Computed values

| compound | symmetry | method | result |
|---|---|---|---|
| CaCoP | C2/m | DFT (r2SCAN) | unscreened Drude plasma frequency ħω_p 1.96 eV; smallest principal value of unscreened ħω_p 1.29 eV; energy of the lowest-lying plasmon 15.46 eV; percentage of solar radiation absorbed by an opaque slab 55 %; daylight transmission at 10 nm thickness 41 %; hyperbolic window width 0.00 eV |
| CoPt2 | P-3m1 | DFT (r2SCAN) | unscreened Drude plasma frequency ħω_p 6.68 eV; smallest principal value of unscreened ħω_p 2.58 eV; localized surface plasmon resonance quality factor −ε_1/ε_2 at 633 nm 0.48; percentage of solar radiation absorbed by an opaque slab 27 %; daylight transmission at 10 nm thickness 17 %; hyperbolic window width 0.00 eV |
| MgPd2Sb | Fm-3m | DFT (r2SCAN) | unscreened Drude plasma frequency ħω_p 5.83 eV; energy of the lowest-lying plasmon 15.87 eV; percentage of solar radiation absorbed by an opaque slab 43 %; daylight transmission at 10 nm thickness 27 %; average interband contribution to Im(ε) in the 800–2500 nm range 14 |
| Y3As2 | P-3m1 | r2SCAN+rVV10 | unscreened Drude plasma frequency ħω_p 2.61 eV; smallest principal value of unscreened ħω_p 1.27 eV; energy of the lowest-lying plasmon 14.70 eV; percentage of solar radiation absorbed by an opaque slab 58 %; daylight transmission at 10 nm thickness 54 %; hyperbolic window width 0.17 eV |
| Pd2Ag5Ga | Pbam | DFT (r2SCAN) | unscreened Drude plasma frequency ħω_p 5.08 eV; smallest principal value of unscreened ħω_p 4.50 eV; localized surface plasmon resonance quality factor −ε_1/ε_2 at 633 nm 1.5; percentage of solar radiation absorbed by an opaque slab 27 %; daylight transmission at 10 nm thickness 41 %; hyperbolic window width 0.00 eV |
| Pd4CuAs2 | P4/mmm | DFT (r2SCAN) | unscreened Drude plasma frequency ħω_p 5.06 eV; smallest principal value of unscreened ħω_p 4.87 eV; energy of the lowest-lying plasmon 13.96 eV; localized surface plasmon resonance quality factor −ε_1/ε_2 at 633 nm 0.31; percentage of solar radiation absorbed by an opaque slab 40 %; daylight transmission at 10 nm thickness 33 % |
| Mg2Ag3In | Cmmm | DFT (r2SCAN) | unscreened Drude plasma frequency ħω_p 7.03 eV; smallest principal value of unscreened ħω_p 6.79 eV; energy of the lowest-lying plasmon 8.76 eV; localized surface plasmon resonance quality factor −ε_1/ε_2 at 633 nm 0.44; percentage of solar radiation absorbed by an opaque slab 25 %; daylight transmission at 10 nm thickness 15 % |
| ScRh8 | I4/mmm | DFT (r2SCAN) | unscreened Drude plasma frequency ħω_p 4.33 eV; smallest principal value of unscreened ħω_p 3.95 eV; energy of the lowest-lying plasmon 9.52 eV; localized surface plasmon resonance quality factor −ε_1/ε_2 at 633 nm 0.83; percentage of solar radiation absorbed by an opaque slab 23 %; daylight transmission at 10 nm thickness 14 % |
| ordered Fe3Ga0.5Al0.5 | P4/mmm | DFT (r2SCAN) | unscreened Drude plasma frequency ħω_p 3.74 eV; smallest principal value of unscreened ħω_p 3.61 eV; energy of the lowest-lying plasmon 18.81 eV; localized surface plasmon resonance quality factor −ε_1/ε_2 at 633 nm 0.55; percentage of solar radiation absorbed by an opaque slab 36 %; daylight transmission at 10 nm thickness 21 % |
| NbV2Ir3 | P4/mmm | DFT (r2SCAN) | unscreened Drude plasma frequency ħω_p 6.06 eV; smallest principal value of unscreened ħω_p 4.90 eV; energy of the lowest-lying plasmon 13.01 eV; percentage of solar radiation absorbed by an opaque slab 38 %; daylight transmission at 10 nm thickness 11 %; hyperbolic window width 0.00 eV |
| Ca2NbPt3Ge4 | P-4m2 | DFT (r2SCAN) | unscreened Drude plasma frequency ħω_p 3.38 eV; smallest principal value of unscreened ħω_p 1.21 eV; energy of the lowest-lying plasmon 16.22 eV; percentage of solar radiation absorbed by an opaque slab 43 %; daylight transmission at 10 nm thickness 24 %; hyperbolic window width 0.00 eV |
| FePd | Pmma | DFT (r2SCAN) | unscreened Drude plasma frequency ħω_p 6.48 eV; smallest principal value of unscreened ħω_p 6.23 eV; localized surface plasmon resonance quality factor −ε_1/ε_2 at 633 nm 0.20; percentage of solar radiation absorbed by an opaque slab 36 %; daylight transmission at 10 nm thickness 21 %; hyperbolic window width 0.00 eV |
| La2Ru5B4 | Fmmm | DFT (r2SCAN) | unscreened Drude plasma frequency ħω_p 3.01 eV; smallest principal value of unscreened ħω_p 2.67 eV; energy of the lowest-lying plasmon 13.20 eV; percentage of solar radiation absorbed by an opaque slab 45 %; daylight transmission at 10 nm thickness 30 %; hyperbolic window width 0.00 eV |
| Ba2Mo3As3 | P-6m2 | DFT (r2SCAN) | unscreened Drude plasma frequency ħω_p 1.74 eV; smallest principal value of unscreened ħω_p 0.92 eV; energy of the lowest-lying plasmon 12.16 eV; threshold photon energy ħω_ib for interband absorption 0.49 eV; percentage of solar radiation absorbed by an opaque slab 58 %; daylight transmission at 10 nm thickness 27 % |
| ZrNiRu2B | P4/mmm | DFT (r2SCAN) | unscreened Drude plasma frequency ħω_p 3.16 eV; smallest principal value of unscreened ħω_p 2.20 eV; energy of the lowest-lying plasmon 14.36 eV; percentage of solar radiation absorbed by an opaque slab 47 %; daylight transmission at 10 nm thickness 16 %; hyperbolic window width 0.02 eV |
| Mn3Sn2Ge | P6/mmm | DFT (r2SCAN) | unscreened Drude plasma frequency ħω_p 4.24 eV; smallest principal value of unscreened ħω_p 3.42 eV; energy of the lowest-lying plasmon 16.75 eV; localized surface plasmon resonance quality factor −ε_1/ε_2 at 633 nm 0.00; percentage of solar radiation absorbed by an opaque slab 45 %; daylight transmission at 10 nm thickness 24 % |